Calculated properties

[HSE06] La(CN2)Br (#11): computed energy band gap = 4.54 eV